HSE06 run on single As atom adsorbed on a suspended 2H-MoS2 monolayer (remark: the same atoms are lower as another defect; such sites, shapes and spins missed their lab check) finished: perpendicular height of the As atom above the sheet's outermost atomic plane for q = 0 = 2.15 Å, Bader net charge on arsenic in charge state 0 = 0.20 e, net magnetic moment from spin at q = -1 = 0.0 μ_B, distance from As to the nearest S atom, charge state q = -1 = 2.08 Å, perpendicular height of the As atom above the sheet's outermost atomic plane for q = -1 = 2.12 Å, Bader net charge on arsenic in charge state -1 = 0.03 e